DFT results

Within PBE+D3, a $\mathrm{Al_{Si}}$ center (site 1 of 2) in 4H-silicon carbide (sublattice concentration 1/16) (remark: doubtful: it includes the strain energy of another functional's geometry) is found to have a substitutional energy of 1.67 eV.

As substituting for S (site 3 of 4) in NbW3S8 (space group Pmm2) (1 in 16) was studied in DFT-LDA (remark: doubtful: it includes the strain energy of another functional's geometry), where its substitutional energy equals 2.58 eV.